formula & space group & system & method & remark & substitution energy E_sub [eV] \\
\hline
Sn₃TiS₂Se₆ & P3m1 & Sc on the Ti site (ScTi), on 1 of 4 sublattice sites & DFT-LDA & doubtful: it includes the strain energy of another functional's geometry & -1.1 \\
Co₆Ti₂B & Fm3̄m & Pd on the Co site (PdCo), on 1 of 24 sublattice sites & MACE-MPA-0 (machine-learned potential) & - & 0.1 \\
Ir₇Fe & I4/mmm & Co on the Fe site (CoFe), on 1 of 4 sublattice sites & DFT (r2SCAN) & doubtful: it includes the strain energy of another functional's geometry & 0.5 \\
C15 V₂Ta & Fd3̄m & Sb on the Ta site (Sb_Ta), on 1 of 8 sublattice sites & r²SCAN+SOC & - & 0.3 \\
Al₂Au₅ & P1̄ & Zn on the Al site (ZnAl), on 1 of 8 sublattice sites & MACE-MPA-0 (machine-learned potential) & - & 0.4 \\
auricupride (Cu₃Au) & - & Be on the Au site (BeAu), on 1 of 8 sublattice sites & DFT (r2SCAN) & - & 0.6 \\
Al₄As₃Sb & I4̄2m & Bi on the Sb site (BiSb), on 1 of 4 sublattice sites & PET-OMat-S (machine-learned potential) & - & 0.6 \\
Cd₃PCl₃ & Pm & Zn on the Cd site (ZnCd) (site 2 of 3), on 1 of 12 sublattice sites & r²SCAN+D3(BJ)-ATM & - & -0.1 \\